Relaxed structures from a DFT study of Bi on Si's site at the perfect screw dislocation in Si (Fd-3m)

They can include metastable forms and reference structures, such as a clean host or a free molecule. Learned potentials proposed many of the starting structures, and made any amorphous part.

The defect in the dipole's cell (BiSi575, charge +1), relaxed in r2SCAN:
576
Lattice="20.3435 -18.8596 1.9249 19.8426 18.8596 -1.9245 0 0 15.3992" pbc="T T T"
Si 28.885 9.821 -0.954
Si 13.285 8.96 -0.691
Si 26.652 9.078 -0.731
Si 13.279 6.605 -0.627
Si 15.505 9.764 -0.553
Si 24.411 13.01 -0.574
Si 17.762 5.873 -0.461
Si 24.432 5.927 -0.53
Si 19.972 9.037 -0.493
Si 22.193 9.844 -0.534
Si 15.508 12.12 -0.521
Si 22.189 12.202 -0.484
Si 19.979 6.681 -0.45
Si 17.724 12.927 -0.445
Si 17.789 3.519 -0.321
Si 17.706 15.282 -0.315
Si 19.915 16.101 -0.293
Si 13.57 -0.453 0.048
Si 15.734 0.362 -0.03
Si 39.072 0.382 0.005
Si 19.857 18.453 -0.047
Si 5.598 0.441 0.079
Si 28.786 0.531 0.286
Si 24.643 -3.506 0.393
Si 13.504 -2.812 0.359
Si 5.49 2.785 0.356
Si 34.766 3.564 0.371
Si 26.865 -2.7 0.534
Si 11.319 -3.701 0.643
Bi 32.305 2.618 0.629
Si 7.721 3.507 0.606
Si 11.306 -6.02 0.718
Si 7.712 5.881 0.702
Si 29.142 -6.679 0.837
Si 30 6.676 0.849
Si 30.019 9.037 0.921
Si 9.053 -6.68 1.045
Si 9.926 6.648 1.049
Si 9.926 9.011 0.97
Si 31.359 -5.915 1.184
Si 27.737 3.691 1.243
Si 27.75 6.01 1.176
Si 12.162 9.752 1.19
Si 25.543 9.852 1.242
Si 31.352 -3.541 1.279
Si 12.204 2.676 1.348
Si 14.409 5.841 1.345
Si 25.544 12.216 1.302
Si 6.763 -2.663 1.378
Si 16.632 6.64 1.439
Si 23.319 6.708 1.406
Si 16.627 8.996 1.389
Si 23.316 9.065 1.374
Si 18.846 9.802 1.432
Si 14.385 12.89 1.396
Si 4.545 -3.487 1.5
Si 33.598 -2.853 1.536
Si 25.555 2.79 1.525
Si 14.424 3.484 1.491
Si 21.101 5.902 1.482
Si 18.84 12.158 1.474
Si 21.057 12.965 1.464
Si 10.286 -0.55 1.601
Si 18.912 2.732 1.637
Si 21.121 3.546 1.615
Si 21.031 15.319 1.604
Si 33.494 -0.515 1.822
Si 25.498 0.432 1.836
Si 23.333 -0.383 1.914
Si 2.202 0.415 1.905
Si 12.405 0.353 1.882
Si 18.987 0.383 1.903
Si 35.706 0.351 1.897
Si 16.781 -0.433 1.953
Si 6.677 -0.339 2.026
Si 19.173 -16.126 2.176
Si 21.381 -15.306 2.199
Si 21.279 -3.538 2.207
Si 16.832 -2.785 2.185
Si 21.353 -12.951 2.331
Si 19.094 -6.692 2.337
Si 21.312 -5.89 2.347
Si 14.619 -3.589 2.289
Si 23.489 -2.724 2.253
Si 35.709 2.694 2.29
Si 4.367 3.575 2.282
Si 16.915 -12.189 2.371
Si 23.571 -12.148 2.406
Si 16.89 -9.838 2.423
Si 23.568 -9.79 2.439
Si 19.111 -9.045 2.38
Si 14.632 -5.943 2.419
Si 14.688 -12.964 2.461
Si 25.79 -6.629 2.512
Si 10.154 -2.773 2.511
Si 12.413 -9.088 2.623
Si 25.788 -8.985 2.576
Si 12.416 -6.739 2.63
Si 28.038 -3.499 2.579
Si 28.028 -5.867 2.7
Si 8.815 2.866 2.653
Si 31.133 5.947 2.742
Si 28.798 0.561 2.816
Si 31.003 3.619 2.848
Si 8.711 0.561 2.93
Si 28.888 9.834 2.904
Si 7.933 -5.863 3.036
Si 11.059 5.846 3.042
Si 32.51 -6.757 3.108
Si 28.801 2.867 3.138
Si 26.658 9.078 3.147
Si 7.946 -3.495 3.154
Si 30.246 -2.776 3.221
Si 11.062 3.48 3.182
Si 13.284 6.63 3.229
Si 26.652 6.722 3.163
Si 13.279 8.991 3.165
Si 24.432 5.932 3.33
Si 15.506 9.769 3.299
Si 22.191 9.837 3.313
Si 15.503 12.123 3.332
Si 24.409 12.999 3.265
Si 17.756 5.864 3.386
Si 19.975 6.674 3.396
Si 19.97 9.03 3.354
Si 22.188 12.194 3.362
Si 17.718 12.936 3.406
Si 34.725 -3.619 3.457
Si 36.93 -2.792 3.548
Si 3.396 -2.719 3.482
Si 15.563 2.695 3.473
Si 17.778 3.509 3.524
Si 24.449 3.577 3.454
Si 17.698 15.293 3.539
Si 22.239 2.766 3.56
Si 19.909 16.104 3.562
Si 26.761 -0.344 3.712
Si 3.244 -0.379 3.82
Si 36.878 -0.437 3.779
Si 32.486 0.347 3.849
Si 15.605 0.354 3.828
Si 22.29 0.416 3.829
Si 39.087 0.381 3.831
Si 19.835 18.454 3.827
Si 13.38 -0.46 3.929
Si 20.1 -0.404 3.856
Si 5.409 0.436 3.897
Si 22.503 -16.095 4.099
Si 17.952 -3.568 4.125
Si 20.163 -2.755 4.103
Si 30.371 -0.554 4.14
Si 18.074 -15.346 4.151
Si 24.635 -3.489 4.241
Si 13.49 -2.804 4.207
Si 5.477 2.794 4.208
Si 18.017 -12.986 4.279
Si 24.691 -12.931 4.334
Si 20.236 -12.178 4.267
Si 20.226 -9.82 4.308
Si 22.448 -9.017 4.349
Si 15.757 -6.721 4.332
Si 22.44 -6.658 4.297
Si 17.976 -5.922 4.256
Si 34.527 3.498 4.251
Si 13.55 -12.229 4.448
Si 15.763 -9.076 4.366
Si 24.662 -5.851 4.393
Si 26.855 -2.669 4.358
Si 26.913 -12.151 4.505
Si 13.542 -9.876 4.503
Si 26.912 -9.796 4.517
Si 11.258 -3.525 4.457
Si 32.315 2.666 4.46
Si 7.661 3.684 4.492
Si 11.265 -5.899 4.555
Si 7.671 6.003 4.567
Si 29.147 -6.689 4.69
Si 29.994 6.7 4.733
Si 29.141 -9.047 4.764
Si 9.93 9.022 4.82
Si 30.009 9.053 4.784
Si 9.049 -6.662 4.902
Si 9.924 6.664 4.893
Si 31.4 -6.026 5.015
Si 27.786 5.899 5.048
Si 31.412 -3.707 5.087
Si 12.16 9.771 5.066
Si 25.527 9.876 5.091
Si 6.773 -2.695 5.197
Si 12.214 2.646 5.225
Si 27.756 3.526 5.178
Si 14.409 5.827 5.192
Si 16.63 8.99 5.236
Si 23.31 9.067 5.225
Si 25.53 12.228 5.155
Si 14.383 12.906 5.248
Si 4.553 -3.504 5.336
Si 14.433 3.466 5.344
Si 21.093 5.905 5.332
Si 16.632 6.633 5.288
Si 23.31 6.71 5.259
Si 18.849 9.801 5.279
Si 18.846 12.159 5.319
Si 21.065 12.969 5.311
Si 33.598 -2.82 5.372
Si 8.693 0.531 5.45
Si 25.542 2.785 5.398
Si 21.044 15.325 5.447
Si 18.904 2.734 5.482
Si 21.114 3.551 5.462
Si 33.665 -0.458 5.681
Si 6.574 -0.372 5.73
Si 18.968 0.383 5.728
Si 25.682 0.44 5.66
Si 16.778 -0.435 5.756
Si 23.458 -0.377 5.758
Si 2.199 0.413 5.803
Si 35.83 0.36 5.76
Si 12.302 0.322 5.876
Si 19.193 -16.129 6.036
Si 16.825 -2.784 6.025
Si 21.397 -15.314 6.051
Si 14.615 -3.592 6.134
Si 21.288 -3.532 6.061
Si 23.503 -2.718 6.112
Si 35.683 2.7 6.104
Si 4.367 3.574 6.141
Si 21.36 -12.958 6.181
Si 16.891 -12.208 6.227
Si 19.103 -9.049 6.233
Si 19.094 -6.693 6.191
Si 21.314 -5.887 6.2
Si 14.668 -13.007 6.334
Si 23.578 -12.154 6.256
Si 16.881 -9.851 6.276
Si 23.569 -9.798 6.288
Si 14.632 -5.945 6.261
Si 12.407 -9.081 6.45
Si 25.795 -9.017 6.42
Si 12.409 -6.725 6.433
Si 25.787 -6.655 6.355
Si 28.007 -3.504 6.402
Si 8.825 2.753 6.358
Si 28.011 -5.871 6.542
Si 10.164 -2.883 6.504
Si 31.115 3.487 6.472
Si 31.135 5.86 6.567
Si 30.356 -0.582 6.66
Si 10.268 -0.578 6.78
Si 28.88 9.835 6.76
Si 7.916 -5.859 6.895
Si 30.256 -2.89 6.928
Si 11.043 5.843 6.883
Si 32.504 -6.734 7.001
Si 7.916 -3.495 7.032
Si 11.031 3.475 7.003
Si 26.64 6.735 6.972
Si 13.285 8.96 7.007
Si 26.649 9.083 6.974
Si 28.905 2.754 7.089
Si 13.28 6.605 7.072
Si 15.506 9.762 7.143
Si 24.411 13.01 7.126
Si 17.762 5.872 7.239
Si 24.428 5.929 7.174
Si 19.979 6.681 7.25
Si 19.972 9.038 7.206
Si 22.193 9.844 7.165
Si 15.509 12.118 7.171
Si 22.189 12.202 7.215
Si 34.712 -3.598 7.296
Si 3.417 -2.721 7.323
Si 15.579 2.704 7.331
Si 24.427 3.574 7.313
Si 17.724 12.928 7.252
Si 36.921 -2.788 7.408
Si 22.222 2.764 7.408
Si 17.788 3.519 7.378
Si 17.707 15.283 7.38
Si 19.917 16.101 7.404
Si 32.392 0.32 7.554
Si 22.284 0.412 7.634
Si 19.858 18.452 7.647
Si 13.57 -0.453 7.747
Si 3.376 -0.378 7.676
Si 20.078 -0.406 7.683
Si 26.658 -0.376 7.705
Si 36.875 -0.437 7.675
Si 15.735 0.363 7.67
Si 39.064 0.384 7.705
Si 5.599 0.441 7.777
Si 20.153 -2.755 7.948
Si 22.501 -16.094 7.964
Si 18.05 -15.338 7.981
Si 17.942 -3.565 7.971
Si 28.777 0.528 7.986
Si 18.02 -12.984 8.124
Si 20.237 -12.178 8.112
Si 22.438 -6.664 8.147
Si 17.966 -5.921 8.105
Si 24.642 -3.508 8.094
Si 13.504 -2.81 8.059
Si 5.495 2.785 8.056
Si 34.527 3.473 8.086
Si 24.693 -12.931 8.193
Si 20.226 -9.823 8.155
Si 15.753 -9.08 8.215
Si 22.446 -9.02 8.197
Si 15.747 -6.723 8.183
Si 24.66 -5.866 8.239
Si 26.862 -2.7 8.234
Si 32.311 2.643 8.227
Si 13.524 -12.224 8.294
Si 11.319 -3.699 8.344
Si 7.724 3.507 8.305
Si 26.908 -12.131 8.403
Si 13.524 -9.86 8.351
Si 26.91 -9.781 8.395
Si 11.306 -6.017 8.42
Si 7.713 5.881 8.401
Si 29.144 -6.676 8.535
Si 29.145 -9.039 8.615
Si 30.009 6.677 8.555
Si 30.019 9.037 8.626
Si 9.927 6.648 8.748
Si 9.926 9.011 8.667
Si 9.051 -6.67 8.751
Si 31.36 -5.911 8.879
Si 27.759 6.006 8.876
Si 12.162 9.752 8.888
Si 25.54 9.855 8.945
Si 31.354 -3.538 8.97
Si 12.204 2.677 9.048
Si 27.741 3.687 8.953
Si 14.409 5.842 9.044
Si 25.543 12.219 9.003
Si 6.764 -2.663 9.077
Si 16.631 6.641 9.138
Si 23.316 6.711 9.108
Si 16.627 8.996 9.087
Si 23.314 9.067 9.075
Si 18.846 9.803 9.131
Si 14.386 12.89 9.082
Si 4.546 -3.487 9.199
Si 33.585 -2.814 9.221
Si 25.557 2.792 9.233
Si 14.424 3.484 9.191
Si 21.098 5.903 9.183
Si 18.84 12.158 9.172
Si 21.057 12.966 9.164
Si 10.286 -0.549 9.301
Si 18.906 2.732 9.338
Si 21.113 3.546 9.317
Si 21.031 15.319 9.302
Si 33.478 -0.468 9.495
Si 25.494 0.432 9.54
Si 23.33 -0.385 9.616
Si 2.203 0.415 9.602
Si 12.405 0.354 9.581
Si 18.986 0.383 9.603
Si 35.701 0.355 9.603
Si 16.78 -0.433 9.653
Si 6.677 -0.338 9.725
Si 19.163 -16.124 9.877
Si 21.374 -15.306 9.899
Si 21.276 -3.542 9.907
Si 16.831 -2.785 9.884
Si 21.352 -12.952 10.03
Si 19.088 -6.701 10.036
Si 21.307 -5.896 10.047
Si 14.619 -3.589 9.989
Si 23.486 -2.727 9.953
Si 35.662 2.699 9.956
Si 4.37 3.574 9.98
Si 16.885 -12.219 10.071
Si 23.57 -12.149 10.106
Si 16.877 -9.861 10.122
Si 23.567 -9.792 10.138
Si 19.099 -9.057 10.079
Si 14.632 -5.943 10.119
Si 14.661 -13.024 10.164
Si 25.788 -6.632 10.211
Si 10.154 -2.771 10.211
Si 31.146 3.484 10.249
Si 12.412 -9.086 10.324
Si 25.786 -8.987 10.275
Si 12.416 -6.738 10.331
Si 28.034 -3.505 10.277
Si 28.026 -5.872 10.398
Si 8.816 2.867 10.353
Si 31.151 5.851 10.4
Si 28.794 0.556 10.504
Si 8.711 0.561 10.629
Si 28.886 9.84 10.6
Si 7.93 -5.856 10.739
Si 11.059 5.847 10.741
Si 32.51 -6.758 10.802
Si 28.899 2.861 10.787
Si 26.659 9.078 10.846
Si 7.945 -3.49 10.856
Si 30.244 -2.791 10.913
Si 11.063 3.481 10.882
Si 13.284 6.631 10.929
Si 26.655 6.72 10.859
Si 13.278 8.992 10.864
Si 24.433 5.933 11.029
Si 15.506 9.772 10.996
Si 22.189 9.838 11.014
Si 15.502 12.126 11.025
Si 24.407 13.001 10.966
Si 34.726 -3.619 11.124
Si 24.438 3.578 11.15
Si 17.754 5.866 11.086
Si 19.973 6.676 11.097
Si 19.969 9.031 11.054
Si 22.186 12.195 11.063
Si 17.718 12.934 11.105
Si 36.931 -2.794 11.244
Si 3.397 -2.719 11.181
Si 15.561 2.696 11.173
Si 17.775 3.51 11.225
Si 17.698 15.29 11.235
Si 22.232 2.765 11.259
Si 19.909 16.104 11.261
Si 26.763 -0.347 11.41
Si 3.245 -0.379 11.518
Si 36.887 -0.438 11.469
Si 32.491 0.337 11.541
Si 15.605 0.354 11.528
Si 22.287 0.415 11.529
Si 39.093 0.38 11.526
Si 19.838 18.454 11.524
Si 13.38 -0.46 11.629
Si 20.099 -0.405 11.557
Si 5.409 0.436 11.596
Si 22.506 -16.095 11.793
Si 18.037 -15.345 11.834
Si 17.951 -3.57 11.824
Si 20.162 -2.756 11.802
Si 30.372 -0.57 11.813
Si 24.632 -3.492 11.939
Si 13.49 -2.803 11.907
Si 5.477 2.794 11.907
Si 34.523 3.494 11.94
Si 18.012 -12.989 11.973
Si 24.691 -12.932 12.032
Si 20.232 -12.18 11.964
Si 20.222 -9.823 12.006
Si 22.445 -9.019 12.048
Si 15.756 -6.725 12.031
Si 22.437 -6.661 11.996
Si 17.974 -5.925 11.955
Si 13.538 -12.238 12.132
Si 15.758 -9.082 12.063
Si 24.659 -5.855 12.091
Si 26.852 -2.674 12.055
Si 32.305 2.669 12.059
Si 26.913 -12.153 12.204
Si 13.539 -9.885 12.2
Si 26.911 -9.799 12.216
Si 11.258 -3.524 12.157
Si 7.661 3.684 12.192
Si 11.265 -5.898 12.255
Si 7.671 6.002 12.267
Si 29.146 -6.694 12.388
Si 30.008 6.674 12.381
Si 29.141 -9.051 12.462
Si 9.93 9.021 12.52
Si 30.014 9.033 12.462
Si 9.048 -6.659 12.602
Si 9.923 6.663 12.594
Si 31.4 -6.037 12.713
Si 27.797 5.89 12.736
Si 31.409 -3.719 12.78
Si 27.779 3.514 12.817
Si 12.159 9.77 12.767
Si 25.527 9.875 12.789
Si 6.772 -2.693 12.899
Si 12.214 2.646 12.926
Si 14.408 5.828 12.892
Si 16.627 8.994 12.936
Si 23.31 9.067 12.925
Si 25.53 12.228 12.855
Si 14.386 12.897 12.948
Si 4.552 -3.502 13.037
Si 14.432 3.466 13.045
Si 21.093 5.905 13.031
Si 16.631 6.636 12.988
Si 23.31 6.71 12.957
Si 18.848 9.802 12.979
Si 18.844 12.159 13.019
Si 21.063 12.969 13.011
Si 33.609 -2.864 13.052
Si 8.692 0.531 13.15
Si 25.555 2.784 13.074
Si 21.042 15.326 13.148
Si 18.902 2.734 13.182
Si 21.112 3.551 13.161
Si 33.702 -0.514 13.323
Si 6.572 -0.371 13.431
Si 18.966 0.383 13.428
Si 25.684 0.44 13.354
Si 16.777 -0.436 13.456
Si 23.459 -0.377 13.457
Si 35.848 0.348 13.458
Si 2.201 0.413 13.502
Si 12.301 0.322 13.575
Si 19.19 -16.128 13.707
Si 21.396 -15.313 13.739
Si 16.825 -2.785 13.724
Si 14.614 -3.593 13.833
Si 21.288 -3.532 13.761
Si 23.504 -2.718 13.811
Si 35.73 2.698 13.757
Si 4.364 3.573 13.838
Si 21.36 -12.958 13.876
Si 16.89 -12.208 13.921
Si 19.103 -9.049 13.931
Si 19.094 -6.693 13.89
Si 21.314 -5.888 13.899
Si 14.667 -13.009 14.018
Si 23.577 -12.156 13.955
Si 16.88 -9.852 13.973
Si 23.566 -9.801 13.986
Si 14.632 -5.947 13.959
Si 31.021 3.529 13.991
Si 12.406 -9.085 14.143
Si 25.792 -9.023 14.119
Si 12.408 -6.728 14.131
Si 25.781 -6.663 14.054
Si 27.993 -3.525 14.099
Si 8.824 2.753 14.059
Si 28.005 -5.887 14.242
Si 10.164 -2.883 14.204
Si 31.129 5.879 14.245
Si 30.309 -0.631 14.322
Si 10.267 -0.578 14.48
Si 7.916 -5.859 14.595
Si 30.241 -2.931 14.625
Si 11.043 5.843 14.584
Si 32.504 -6.735 14.703
Si 7.916 -3.494 14.733
Si 11.03 3.475 14.703
Si 26.646 6.729 14.659
Si 28.876 2.751 14.758
Si 34.718 -3.612 14.995
Si 3.416 -2.721 15.023
Si 15.579 2.703 15.031
Si 24.439 3.572 14.997
Si 36.925 -2.795 15.107
Si 22.229 2.765 15.102
Si 32.402 0.041 15.206
Si 22.285 0.412 15.332
Si 3.375 -0.378 15.377
Si 20.079 -0.405 15.382
Si 26.664 -0.375 15.4
Si 36.885 -0.445 15.375
Si 20.154 -2.755 15.648
Si 22.497 -16.093 15.657
Si 18.086 -15.332 15.665
Si 17.942 -3.565 15.671
Si 18.026 -12.978 15.816
Si 20.243 -12.175 15.809
Si 22.439 -6.662 15.846
Si 17.967 -5.92 15.804
Si 24.692 -12.931 15.893
Si 20.229 -9.82 15.853
Si 15.754 -9.079 15.913
Si 22.449 -9.018 15.896
Si 15.746 -6.722 15.881
Si 24.662 -5.865 15.939
Si 13.528 -12.225 15.978
Si 13.523 -9.859 16.048
Si 26.907 -12.132 16.103
Si 26.908 -9.782 16.095
Si 29.145 -9.042 16.316
